r2SCAN+rVV10 predicts that Ia-3 La2O3(110) on Fm-3m BaS(100) has a separation work of 0.63 J m-2, a minimum distance across the interface d<sub>min</sub> of 2.64 Å and an interface dipole barrier of -0.75 eV.
DFT-r2SCAN predicts that crystalline Nb<sub>3</sub>TaN<sub>4</sub> on ZrO<sub>2</sub>, interfacial oxygen 4.5 nm⁻² (remark: a learned potential made the glass; this method failed its lab check) has an effective work function (EWF) of 4.480 eV.
DFT-r2SCAN gives InP(110) with a Nb<sub>5</sub>Te<sub>4</sub> overlayer an interface energy E<sub>int</sub> of 0.54 J m-2.
r2SCAN+rVV10 gives the tetragonal ZrSiSe(001)/trigonal BaMg<sub>2</sub>P<sub>2</sub>(0001) interface a minimum distance across the interface d<sub>min</sub> of 2.67 Å and an interface dipole barrier of 0.78 eV.
r2SCAN+rVV10 predicts that the Ag(111)/Cu<sub>2</sub>O(111) interface has an interfacial distance of 1.94 Å.
r2SCAN with HSE06 band edges predicts that ScNiSi on Ge(111) (remark: this method failed its lab check) has a Schottky barrier to the conduction band of -0.01 eV and a Schottky barrier to the valence band of 0.67 eV.
r2SCAN+rVV10 with HSE06 band edges predicts that cubic CsPbF<sub>3</sub>(100)/PbFCl-type CaHBr(001) has a VBO (CsPbF<sub>3</sub> − CaHBr) of 3.28 eV.
r2SCAN+rVV10 gives the orthorhombic Sr<sub>2</sub>Si(001)/tetragonal PtS(112) interface a separation work of 2.27 J m-2, a minimum distance across the interface d<sub>min</sub> of 2.41 Å and an interface dipole barrier of -2.84 eV.
DFT-r2SCAN gives CdZnTe2 (110) with an ErH2 overlayer an interface energy E<sub>int</sub> of 0.02 J m-2.
r2SCAN+rVV10 with HSE06 band edges predicts that orthorhombic MgGeN<sub>2</sub>(100)/monoclinic HgCdO<sub>2</sub>(100) has a VBO (MgGeN<sub>2</sub> − HgCdO<sub>2</sub>) of 0.39 eV and a CBO (MgGeN<sub>2</sub> − HgCdO<sub>2</sub>) of 2.70 eV.
r2SCAN+rVV10 with dielectric-dependent hybrid r2SCAN band edges gives tetragonal CuGaSe<sub>2</sub>(110)/chalcopyrite MgGeP<sub>2</sub>(110) (remark: not checked against measurements) a VBO (CuGaSe<sub>2</sub> − MgGeP<sub>2</sub>) of 0.56 eV and a CBO (CuGaSe<sub>2</sub> − MgGeP<sub>2</sub>) of -0.38 eV.
a dielectric-dependent hybrid with spin–orbit coupling gives the Ag0.5K0.5NbO3/KNb0.5Ta0.5O3 heterojunction, pseudomorphic on Ag0.5K0.5NbO3(001) (remark: this method failed a lab check: barrier for electrons) a CBO (KNb0.5Ta0.5O3 − Ag0.5K0.5NbO3) of 0.221 eV.